When the point defect Ge_Al (site 2 of 3) in Al5Ni2 in R-3m, #166 (site fraction 1/20) is calculated with PBEsol, the density of states within about 0.4 eV of the Fermi level is 0.392 states/eV per atom. We ran r²SCAN on V2Sn2S6TeSe in P3m1 and found that its density of states within about 0.4 eV of the Fermi level is 0.341 states/eV per atom, its spin polarisation near the Fermi level is 76.46 % and its largest spin moment on one atom is 1.372 μB. When Al5PtCuNi2Ir in Cm, #8 is calculated with WC, the density of states within about 0.4 eV of the Fermi level is 0.346 states/eV per atom. When rocksalt titanium carbide is calculated with revTPSS, the density of states within about 0.4 eV of the Fermi level is 0.158 states/eV per atom. When Zr2CN in P4/mmm, #123 is calculated with r²SCAN, the density of states within about 0.4 eV of the Fermi level is 0.235 states/eV per atom, the shear modulus (Hill average) is 185.4 GPa, the Young's modulus (Hill average) is 445.5 GPa and the energy of mixing from ZrN and ZrC in the Fm-3m structure is -55.22 meV/atom. We ran WC on a neutral O interstitial in Ag in Fm-3m (27-atom cell) (remark: doubtful) and found that its density of states within about 0.4 eV of the Fermi level is 0.304 states/eV per atom. We ran revPBE on ordered Sn0.125Ge0.75Si0.125 in P3m1, #156 and found that its density of states within about 0.4 eV of the Fermi level is 0.067 states/eV per atom. We ran PBE on the point defect Sb_Ge (site 2 of 4) in WTi9Ge6 in Amm2, #38 (site fraction 1/12) and found that its density of states within about 0.4 eV of the Fermi level is 0.834 states/eV per atom.